Computed values

gas-phase dissociative electron attachment e⁻ + GaCpMe → GaCp + CH3⁻
functional: B2GP-PLYP-D3(BJ)//ωB97X-D3(BJ)
remark: not checked against measurements
thermochemical threshold energy at 0 K: 0.27 eV

amorphous phase of In-Ga-Zn-O with 5:1:6 cation stoichiometry, Zn atom (neighbours O at 2.00, 2.00, 2.02, 2.05 and 2.44 Å; nearest metal Zn at 2.90 Å; 2.25 Å from the defect) at an O vacancy (charge +2; the missing O was bonded to 2 In and 2 Zn; nearest metals Zn at 2.3 Å, In at 2.4 Å, Zn at 2.5 Å, In at 2.6 Å and Zn at 3.0 Å)
functional: HSE06 ΔSCF on r2SCAN geometries
remark: not checked against measurements; a learned potential made the glass; without the cell's charged background, about 0.2 eV higher per unit of positive charge
core-level Zn 2p binding-energy shift (relative to its element's mean in the defect-free film): 0.42 eV